Calculated properties

Formula & Space group & Case & Theory & Surface energy [J/m²] \\
\hline
(SF3)(BF4) & P-4 & (111) surface & r2SCAN+rVV10 & 0.11 \\
Ti$_{15}$ZnMg$_4$N$_{20}$ & P4/m & (1 3 0) facet & r2SCAN meta-GGA & 1.56 \\
Li2Zn2InGa5As8 & Pmm2 & (118) surface & r2SCAN+rVV10 & 0.77 \\
niobium diphosphide & Cmc2$_1$ & (0 2 1) facet & r2SCAN meta-GGA & 1.24 \\